Computed values

formula  symmetry  method  ε′(633 nm)  imaginary part of the relative permittivity at 633 nm
Ca1 F1 P1 Ru1  P4/nmm  r2SCAN  13  11
Ca1 S6 Y4  Cmcm  r2SCAN  -0.62  4.2
Ru6 Ta5 Ti1  Immm  r2SCAN  8.7  27
Ca2 In17  R-3m  r2SCAN  -29  21
ordered Mg₂IrSn₀.₅Si₀.₅  P-6m2  r2SCAN  1.6  15
Ge4 La3 Ni2 Rh2  Immm  r2SCAN  3.9  15
Al3 Ga2 Y2  C2/m  r2SCAN  0.67  27
Mg1 N6 Sc2 Ta3  C2/m  r2SCAN  -3.6  13
As4 Ni3 Sc1 Sr2  P-4m2  r2SCAN  4.0  11
CsSnI4  Cmcm  r2SCAN+rVV10  5.2  1.3
Mo2 Pd1 Pt3  Pmm2  r2SCAN  8.2  36
Au3 Ca2  Cmcm  r2SCAN  -6.9  11
C4 Ta3 Ti1  Pm-3m  r2SCAN  -3.5  8.4
LaNiRhGe2  P4/nmm  r2SCAN  3.7  17
Al1 Cu5 Pt4  P-1  r2SCAN  -5.1  21
Ga2 Sr3 Zn4  C2/m  r2SCAN  -10  8.2
Mg3Rh2Ag  P4/mmm  r2SCAN  -12  14
YAuSi2  P21/m  r2SCAN  1.5  23
Ag1 Cu1 Y1  P2₁/c  r2SCAN  -9.3  14
Ag2 Au5 La4  P2/m  r2SCAN  -7.2  11
Eu1 Mn2 O5  Pbam  r2SCAN+U  7.8  1.7
Ca3 Sn2 Zn4  C2/m  r2SCAN  -5.6  26
Y4Rh3  R-3m  r2SCAN  -4.2  15
Rh6IrZn  C2/m  r2SCAN  -34  34